First-principles data

Formula  System  Functional  Remark  Result
nitrogen vacancy near the SiO₂/GaN(11̄00) interface  1.7 Å into the GaN from interface 1, at a site bonded to 4 Ga, Fermi level at the VBM of GaN, against N2 molecules  r²SCAN  one site in one model; not checked against measurements  ΔE_f, charge state 0 3.66 eV; ΔE_f, charge state -2 9.65 eV
a-InGaO (In:Ga = 1:1)  O atom (bonded to 2 In and 1 Ga; 2.96 Å from the defect) (the higher in shift of 2 such) at interstitial H (charge -1; as H on metal; nearest metals In at 1.8 Å, In at 2.0 Å, Ga at 3.1 Å, Ga at 3.5 Å and Ga at 3.7 Å)  r²SCAN  not checked against measurements; a learned potential made the glass; usually not the lowest form at this charge; without the cell's charged background, about 0.2 eV higher per unit of positive charge; with the core hole its sign may differ  initial-state ΔBE(O 1s) vs. the O mean in the defect-free film -0.10 eV; defect-induced initial-state shift in the O 1s binding energy of the same atom -0.15 eV
InGaAs2  recoiling As atom, CuAu-ordered zinc blende structure, bonded to 2 Ga and 2 In, 144-atom cell at 0 K, kicked along [0.53 -1 -0.79], 57° from pointing at a bonded neighbour, on a line that passes 1.5 Å from the In atom 4.7 Å ahead  r2SCAN molecular dynamics  -  maximum excursion d_max of the primary knock-on atom (PKA) following a recoil of 6.91 eV 2.58 Å; maximum excursion d_max of the primary knock-on atom (PKA) following a recoil of 8.29 eV 2.90 Å; maximum excursion d_max of the primary knock-on atom (PKA) following a recoil of 9.95 eV 3.46 Å; maximum excursion d_max of the primary knock-on atom (PKA) following a recoil of 10.9 eV 4.06 Å; maximum excursion d_max of the primary knock-on atom (PKA) following a recoil of 11.9 eV 5.91 Å
a-InZnO (In:Zn = 1:3)  Zn atom (bonded to 4 O; 3.97 Å from the defect) at interstitial H (charge -1; as a hydroxyl; nearest metals Zn at 2.4 Å, Zn at 2.4 Å, Zn at 2.7 Å, Zn at 2.8 Å and Zn at 2.9 Å)  LAK on r2SCAN geometries  such values missed their lab check; a learned potential made the glass; it may ionize in a larger cell; metals trap two of the electrons, and in HSE06 such forms are almost never as stable as charge +1; includes a lasting rearrangement of the glass  ⁶⁷Zn quadrupole coupling C_Q (eQV_zz/h) 19.6 MHz